MoWFe6 in C2/m, 2 + 2 superlattice by DFT (r2SCAN) (remark: doubtful) -> total magnetic moment per atom 1.60 μB per atom